Relaxed structures from a DFT study of SiH2CH3 adsorbed on Ni/Si-terminated NiSi(111) precovered with 2.6 PF3 per nm²

They can include metastable forms and reference structures, such as a clean host or a free molecule. Learned potentials proposed many of the starting structures, and made any amorphous part.

A slab (CF9H5Ni42P3Si49), relaxed in rev-vdW-DF2 with the first 51 atoms held:
109
Lattice="12.2077 0 0 -3.6401 9.4845 0 0 0 25" pbc="T T F"
Si 10.925 0.632 6
Si 5.643 3.794 6
Si 0.36 6.955 6
Ni 10.224 2.833 6.214
Ni 4.942 5.995 6.214
Ni -0.341 9.156 6.214
Si 5.426 0.475 6.349
Si 0.144 3.637 6.349
Si 7.069 6.798 6.349
Si 1.746 1.488 6.425
Si 8.671 4.65 6.425
Si 3.389 7.811 6.425
Ni 3.874 2.291 6.56
Ni -1.409 5.453 6.56
Ni 5.516 8.614 6.56
Si 8.455 1.331 6.774
Si 3.172 4.492 6.774
Si -2.11 7.654 6.774
Ni 6.365 2.25 7.511
Ni 1.083 5.412 7.511
Ni 8.008 8.573 7.511
Ni -0.119 1.743 7.78
Ni 6.806 4.905 7.78
Ni 1.523 8.066 7.78
Si 9.998 2.662 8.517
Si 4.716 5.824 8.517
Si -0.567 8.985 8.517
Ni 2.372 1.702 8.731
Ni 9.297 4.863 8.731
Ni 4.015 8.025 8.731
Si 6.102 0.357 8.942
Si 4.499 2.505 8.866
Si 0.82 3.518 8.942
Si -0.783 5.667 8.866
Si 7.745 6.68 8.942
Si 6.142 8.828 8.866
Ni 8.229 1.16 9.077
Ni 2.947 4.321 9.077
Ni -2.336 7.483 9.077
Si 0.603 0.2 9.291
Si 7.528 3.361 9.291
Si 2.246 6.522 9.291
Ni 10.721 1.119 10.028
Ni 5.438 4.28 10.028
Ni 0.156 7.441 10.028
Ni 4.236 0.612 10.296
Ni -1.046 3.773 10.296
Ni 5.879 6.934 10.296
Si 2.147 1.531 11.033
Si 9.072 4.692 11.033
Si 3.789 7.854 11.033
Ni 6.728 0.562 11.22
Ni 1.447 3.731 11.196
Ni 8.341 6.887 11.259
Si 8.86 1.386 11.407
Si 5.189 2.376 11.447
Si 3.588 4.544 11.388
Si -0.112 5.541 11.446
Si -1.709 7.677 11.394
Si 6.799 8.718 11.394
Ni 0.385 0.004 11.554
Ni 7.316 3.174 11.574
Ni 2.032 6.335 11.571
Si -0.295 2.239 11.865
Si 6.57 5.383 11.85
Si 1.339 8.553 11.866
Ni 9.758 3.133 12.635
Ni 4.48 6.331 12.596
Ni -0.757 9.469 12.559
Ni 3.286 2.629 12.777
Ni -2.022 5.781 12.812
Ni 4.933 8.985 12.79
Si 6.585 0.35 13.599
Si 1.318 3.547 13.562
Si 8.145 6.602 13.62
Ni 7.413 8.819 13.586
Ni 5.772 2.586 13.663
Ni 0.444 5.716 13.661
Si 7.873 3.567 13.926
Si 2.571 6.422 13.917
Si -2.687 9.449 13.863
Si 9.646 1.15 13.965
Si 4.143 4.393 13.962
Si -1.089 7.544 13.961
Ni 6.298 5.175 14.144
Si 4.199 1.063 14.17
Ni -0.375 1.925 14.212
Si -1.11 4.195 14.223
Ni 1.11 8.272 14.215
Si 5.711 7.473 14.269
P 8.372 2.041 15.789
H 6.259 4.996 15.815
P 0.129 1.895 16.268
Si 5.774 6.441 16.324
P 1.097 8.253 16.32
F 8.485 0.659 16.648
F 1.639 1.569 16.627
F 7.019 2.416 16.586
F 9.385 2.88 16.702
H 4.467 6.12 16.973
F 1.266 6.86 17.045
H 8.059 7.159 16.97
F -0.167 8.752 17.129
F 2.195 9.052 17.119
F 11.662 0.847 17.237
F 0.003 3.176 17.181
C 7.114 6.994 17.509
H 6.822 7.942 17.984
H 7.278 6.238 18.29

A slab (CF9H5Ni42P3Si49), relaxed in rev-vdW-DF2 with the first 51 atoms held:
109
Lattice="12.2077 0 0 -3.6401 9.4845 0 0 0 25" pbc="T T F"
Si 10.925 0.632 6
Si 5.643 3.794 6
Si 0.36 6.955 6
Ni 10.224 2.833 6.214
Ni 4.942 5.995 6.214
Ni -0.341 9.156 6.214
Si 5.426 0.475 6.349
Si 0.144 3.637 6.349
Si 7.069 6.798 6.349
Si 1.746 1.488 6.425
Si 8.671 4.65 6.425
Si 3.389 7.811 6.425
Ni 3.874 2.291 6.56
Ni -1.409 5.453 6.56
Ni 5.516 8.614 6.56
Si 8.455 1.331 6.774
Si 3.172 4.492 6.774
Si -2.11 7.654 6.774
Ni 6.365 2.25 7.511
Ni 1.083 5.412 7.511
Ni 8.008 8.573 7.511
Ni -0.119 1.743 7.78
Ni 6.806 4.905 7.78
Ni 1.523 8.066 7.78
Si 9.998 2.662 8.517
Si 4.716 5.824 8.517
Si -0.567 8.985 8.517
Ni 2.372 1.702 8.731
Ni 9.297 4.863 8.731
Ni 4.015 8.025 8.731
Si 6.102 0.357 8.942
Si 4.499 2.505 8.866
Si 0.82 3.518 8.942
Si -0.783 5.667 8.866
Si 7.745 6.68 8.942
Si 6.142 8.828 8.866
Ni 8.229 1.16 9.077
Ni 2.947 4.321 9.077
Ni -2.336 7.483 9.077
Si 0.603 0.2 9.291
Si 7.528 3.361 9.291
Si 2.246 6.522 9.291
Ni 10.721 1.119 10.028
Ni 5.438 4.28 10.028
Ni 0.156 7.441 10.028
Ni 4.236 0.612 10.296
Ni -1.046 3.773 10.296
Ni 5.879 6.934 10.296
Si 2.147 1.531 11.033
Si 9.072 4.692 11.033
Si 3.789 7.854 11.033
Ni 6.702 0.572 11.245
Ni 1.424 3.707 11.238
Ni 8.366 6.879 11.216
Si 8.851 1.349 11.379
Si 5.145 2.389 11.433
Si 3.559 4.519 11.402
Si -1.691 7.673 11.41
Si 6.807 8.695 11.439
Ni 7.298 3.159 11.554
Si -0.092 5.519 11.57
Ni 2.018 6.332 11.614
Ni -3.253 9.477 11.559
Si 1.323 8.544 11.75
Si 6.621 5.382 11.849
Si -0.329 2.205 11.861
Ni 9.774 3.126 12.539
Ni 2.856 0.003 12.557
Ni 4.524 6.301 12.557
Ni 3.267 2.624 12.828
Ni 4.896 8.957 12.802
Ni -1.984 5.802 12.857
Si 6.496 0.303 13.627
Ni 5.711 2.522 13.623
Si 1.251 3.452 13.606
Si 8.197 6.663 13.594
Ni 7.372 8.86 13.632
Si 0.935 0.106 13.892
Si 9.411 1.231 13.948
Si 7.826 3.219 13.884
Si 2.646 6.483 13.922
Ni 1.126 8.206 13.921
Si 4.165 4.391 13.974
Si -1.129 7.646 13.992
Ni 0.414 5.725 14.108
Ni -0.574 1.915 14.232
Si -1.239 4.148 14.225
Ni 6.388 5.092 14.184
Si 5.78 7.387 14.238
Si 4.124 0.979 14.287
P 0.435 5.766 16.219
P 11.497 1.662 16.321
P 6.446 5.194 16.289
Si 3.922 1.016 16.639
F 11.005 0.265 16.867
H 6.355 1.376 17.033
H 3.456 2.39 17.017
F 0.926 4.483 17.003
F -0.887 6.042 17.043
F 7.523 6.121 16.979
F 1.354 6.811 16.978
H 2.907 0.014 17.096
F 6.764 3.869 17.096
F 5.19 5.643 17.14
H 2.303 9.127 17.134
F 0.592 1.769 17.203
F 10.555 2.576 17.204
C 5.607 0.655 17.393
H 5.553 0.734 18.489

A slab (CF9H5Ni42P3Si49), relaxed in rev-vdW-DF2 with the first 51 atoms held:
109
Lattice="12.2077 0 0 -3.6401 9.4845 0 0 0 25" pbc="T T F"
Si 10.925 0.632 6
Si 5.643 3.794 6
Si 0.36 6.955 6
Ni 10.224 2.833 6.214
Ni 4.942 5.995 6.214
Ni -0.341 9.156 6.214
Si 5.426 0.475 6.349
Si 0.144 3.637 6.349
Si 7.069 6.798 6.349
Si 1.746 1.488 6.425
Si 8.671 4.65 6.425
Si 3.389 7.811 6.425
Ni 3.874 2.291 6.56
Ni -1.409 5.453 6.56
Ni 5.516 8.614 6.56
Si 8.455 1.331 6.774
Si 3.172 4.492 6.774
Si -2.11 7.654 6.774
Ni 6.365 2.25 7.511
Ni 1.083 5.412 7.511
Ni 8.008 8.573 7.511
Ni -0.119 1.743 7.78
Ni 6.806 4.905 7.78
Ni 1.523 8.066 7.78
Si 9.998 2.662 8.517
Si 4.716 5.824 8.517
Si -0.567 8.985 8.517
Ni 2.372 1.702 8.731
Ni 9.297 4.863 8.731
Ni 4.015 8.025 8.731
Si 6.102 0.357 8.942
Si 4.499 2.505 8.866
Si 0.82 3.518 8.942
Si -0.783 5.667 8.866
Si 7.745 6.68 8.942
Si 6.142 8.828 8.866
Ni 8.229 1.16 9.077
Ni 2.947 4.321 9.077
Ni -2.336 7.483 9.077
Si 0.603 0.2 9.291
Si 7.528 3.361 9.291
Si 2.246 6.522 9.291
Ni 10.721 1.119 10.028
Ni 5.438 4.28 10.028
Ni 0.156 7.441 10.028
Ni 4.236 0.612 10.296
Ni -1.046 3.773 10.296
Ni 5.879 6.934 10.296
Si 2.147 1.531 11.033
Si 9.072 4.692 11.033
Si 3.789 7.854 11.033
Ni 6.705 0.58 11.233
Ni 1.437 3.731 11.235
Ni 8.369 6.882 11.212
Si 8.858 1.372 11.383
Si 5.157 2.402 11.407
Si 3.58 4.548 11.382
Si -0.099 5.545 11.447
Si -1.701 7.696 11.394
Si 6.817 8.694 11.448
Ni 0.383 0.009 11.575
Ni 7.304 3.166 11.566
Ni 2.043 6.353 11.624
Si 1.321 8.542 11.835
Si -0.322 2.224 11.865
Si 6.61 5.391 11.856
Ni 9.799 3.158 12.571
Ni 4.523 6.321 12.576
Ni -0.824 9.479 12.594
Ni 3.262 2.655 12.764
Ni -2.006 5.805 12.79
Ni 4.911 8.956 12.779
Si 6.571 0.349 13.595
Ni 5.741 2.548 13.633
Si 1.266 3.504 13.611
Si 8.189 6.69 13.585
Ni 0.453 5.728 13.673
Ni 7.341 8.872 13.67
Si 0.898 0.072 13.941
Si 9.442 1.242 13.941
Si 7.867 3.24 13.89
Si 4.215 4.376 13.943
Si 2.639 6.236 14.03
Si -1.127 7.557 13.995
Si 4.144 1.063 14.109
Ni 1.07 8.312 14.121
Ni -0.563 1.948 14.21
Si -1.144 4.254 14.246
Ni 6.415 5.109 14.189
Si 5.722 7.41 14.283
H 1.07 8.444 15.727
Si 2.464 7.562 15.942
P -0.721 2.016 16.308
P 6.5 5.158 16.292
H 3.493 8.577 16.339
P 3.598 1.468 16.372
F 3.227 2.924 16.826
F 10.172 2.524 17.032
F 7.603 6.033 17.012
F 11.641 0.664 17.114
F 0.316 2.875 17.149
F 6.774 3.798 17.058
H 1.038 5.9 17.114
F 2.555 0.638 17.208
F 5.261 5.613 17.179
F 4.862 1.236 17.274
C 1.869 6.555 17.416
H 2.69 5.927 17.793
H 1.528 7.211 18.231

A slab (CF9H5Ni42P3Si49), relaxed in rev-vdW-DF2 with the first 51 atoms held:
109
Lattice="12.2077 0 0 -3.6401 9.4845 0 0 0 25" pbc="T T F"
Si 10.925 0.632 6
Si 5.643 3.794 6
Si 0.36 6.955 6
Ni 10.224 2.833 6.214
Ni 4.942 5.995 6.214
Ni -0.341 9.156 6.214
Si 5.426 0.475 6.349
Si 0.144 3.637 6.349
Si 7.069 6.798 6.349
Si 1.746 1.488 6.425
Si 8.671 4.65 6.425
Si 3.389 7.811 6.425
Ni 3.874 2.291 6.56
Ni -1.409 5.453 6.56
Ni 5.516 8.614 6.56
Si 8.455 1.331 6.774
Si 3.172 4.492 6.774
Si -2.11 7.654 6.774
Ni 6.365 2.25 7.511
Ni 1.083 5.412 7.511
Ni 8.008 8.573 7.511
Ni -0.119 1.743 7.78
Ni 6.806 4.905 7.78
Ni 1.523 8.066 7.78
Si 9.998 2.662 8.517
Si 4.716 5.824 8.517
Si -0.567 8.985 8.517
Ni 2.372 1.702 8.731
Ni 9.297 4.863 8.731
Ni 4.015 8.025 8.731
Si 6.102 0.357 8.942
Si 4.499 2.505 8.866
Si 0.82 3.518 8.942
Si -0.783 5.667 8.866
Si 7.745 6.68 8.942
Si 6.142 8.828 8.866
Ni 8.229 1.16 9.077
Ni 2.947 4.321 9.077
Ni -2.336 7.483 9.077
Si 0.603 0.2 9.291
Si 7.528 3.361 9.291
Si 2.246 6.522 9.291
Ni 10.721 1.119 10.028
Ni 5.438 4.28 10.028
Ni 0.156 7.441 10.028
Ni 4.236 0.612 10.296
Ni -1.046 3.773 10.296
Ni 5.879 6.934 10.296
Si 2.147 1.531 11.033
Si 9.072 4.692 11.033
Si 3.789 7.854 11.033
Ni 6.709 0.559 11.232
Ni 1.443 3.724 11.212
Ni 8.373 6.89 11.186
Si 8.857 1.361 11.388
Si 5.154 2.391 11.427
Si 3.584 4.553 11.416
Si -0.112 5.539 11.44
Si -1.693 7.698 11.384
Si 6.814 8.701 11.439
Ni 2.011 6.328 11.534
Ni 0.388 0.005 11.564
Ni 7.31 3.165 11.562
Si -0.306 2.224 11.859
Si 6.623 5.392 11.87
Si 1.308 8.541 11.863
Ni 2.85 0 12.583
Ni 9.806 3.149 12.561
Ni 4.475 6.296 12.665
Ni 3.278 2.699 12.811
Ni -2.002 5.806 12.78
Ni 4.909 8.943 12.806
Si 8.236 6.726 13.542
Si 6.558 0.342 13.609
Ni 5.747 2.567 13.63
Si 1.279 3.528 13.593
Ni 0.453 5.753 13.656
Ni 7.358 8.89 13.658
Si 2.528 6.623 13.8
Si 0.916 0.102 13.916
Si 9.452 1.24 13.949
Si 7.877 3.168 13.885
Si -1.156 7.578 13.976
Si 4.271 4.382 14.146
Si 4.147 1.124 14.173
Ni -0.548 1.956 14.211
Si -1.106 4.236 14.191
Ni 6.545 5.107 14.223
Si 5.823 7.354 14.226
Ni 1.036 8.352 14.229
P 7.151 5.127 16.25
P -0.679 1.908 16.311
Si 3.377 4.484 16.345
H 1.898 4.678 16.331
P 0.992 8.442 16.334
F 8.702 5.311 16.528
H 3.167 2.071 16.869
F 11.518 0.493 17.012
H 3.996 5.68 17.008
F 10.283 2.525 17.066
F -0.293 8.962 17.099
F 2.068 9.324 17.086
F 0.45 2.571 17.197
F 6.934 3.858 17.169
F 1.187 7.114 17.162
H 4.81 2.632 17.288
C 3.747 2.903 17.296
F 6.66 6.226 17.277
H 3.421 3.027 18.342

A slab (F9Ni42P3Si48), relaxed in rev-vdW-DF2 with the first 51 atoms held:
102
Lattice="12.2077 0 0 -3.6401 9.4845 0 0 0 25" pbc="T T F"
Si 10.925 0.632 6
Si 5.643 3.794 6
Si 0.36 6.955 6
Ni 10.224 2.833 6.214
Ni 4.942 5.995 6.214
Ni -0.341 9.156 6.214
Si 5.426 0.475 6.349
Si 0.144 3.637 6.349
Si 7.069 6.798 6.349
Si 1.746 1.488 6.425
Si 8.671 4.65 6.425
Si 3.389 7.811 6.425
Ni 3.874 2.291 6.56
Ni -1.409 5.453 6.56
Ni 5.516 8.614 6.56
Si 8.455 1.331 6.774
Si 3.172 4.492 6.774
Si -2.11 7.654 6.774
Ni 6.365 2.25 7.511
Ni 1.083 5.412 7.511
Ni 8.008 8.573 7.511
Ni -0.119 1.743 7.78
Ni 6.806 4.905 7.78
Ni 1.523 8.066 7.78
Si 9.998 2.662 8.517
Si 4.716 5.824 8.517
Si -0.567 8.985 8.517
Ni 2.372 1.702 8.731
Ni 9.297 4.863 8.731
Ni 4.015 8.025 8.731
Si 6.102 0.357 8.942
Si 4.499 2.505 8.866
Si 0.82 3.518 8.942
Si -0.783 5.667 8.866
Si 7.745 6.68 8.942
Si 6.142 8.828 8.866
Ni 8.229 1.16 9.077
Ni 2.947 4.321 9.077
Ni -2.336 7.483 9.077
Si 0.603 0.2 9.291
Si 7.528 3.361 9.291
Si 2.246 6.522 9.291
Ni 10.721 1.119 10.028
Ni 5.438 4.28 10.028
Ni 0.156 7.441 10.028
Ni 4.236 0.612 10.296
Ni -1.046 3.773 10.296
Ni 5.879 6.934 10.296
Si 2.147 1.531 11.033
Si 9.072 4.692 11.033
Si 3.789 7.854 11.033
Ni 6.715 0.561 11.22
Ni 1.426 3.709 11.232
Ni 8.364 6.876 11.215
Si 8.853 1.351 11.382
Si 3.565 4.511 11.402
Si -1.695 7.662 11.4
Si 6.805 8.694 11.434
Si 5.147 2.373 11.465
Ni -3.26 9.472 11.549
Ni 7.296 3.157 11.552
Si -0.089 5.515 11.581
Ni 2.023 6.324 11.597
Si 1.325 8.547 11.78
Si -0.325 2.207 11.856
Si 6.617 5.378 11.851
Ni 9.772 3.129 12.54
Ni -0.782 9.479 12.51
Ni 4.514 6.302 12.561
Ni 4.904 8.957 12.802
Ni 3.261 2.618 12.855
Ni -1.982 5.806 12.863
Si 6.527 0.32 13.611
Si 1.242 3.483 13.592
Si 8.198 6.659 13.595
Ni 7.37 8.863 13.631
Ni 5.698 2.529 13.671
Si 0.936 0.083 13.861
Si 7.827 3.21 13.889
Si 2.618 6.512 13.907
Si 9.425 1.234 13.965
Si 4.144 4.414 13.98
Si -1.125 7.664 14.005
Ni 1.119 8.255 13.974
Ni 0.396 5.74 14.122
Ni -0.549 1.918 14.221
Si -1.249 4.146 14.236
Ni 6.378 5.089 14.187
Si 5.795 7.378 14.226
Si 4.147 0.954 14.278
P 0.461 5.785 16.236
P -0.484 1.652 16.313
P 6.452 5.133 16.294
F 11.244 0.266 16.893
F 0.914 1.71 17.04
F 1.01 4.513 17.002
F 7.596 5.968 16.993
F 1.357 6.857 16.972
F 6.671 3.772 17.062
F -0.855 6.012 17.082
F 5.235 5.66 17.155
F 10.914 2.584 17.298
